Calculated properties

formula & case & functional & remark & quadrupole coupling C_Q of ¹⁷O [MHz] & field-gradient asymmetry η \\
\hline
amorphous indium zinc oxide with an atomic In:Zn ratio of 2:1 & O atom (bonded to 3 In and 1 Zn; 2.83 Å from the defect) at an O vacancy holding one H (charge +1; as H on metal; the missing O was bonded to 3 In; nearest metals In at 2.0 Å, In at 2.3 Å, In at 3.4 Å, In at 3.6 Å and In at 3.8 Å) & r2SCAN & such values missed their lab check; a learned potential made the glass; the sign means little, as η is near 1 & 2.39 & 0.94 \\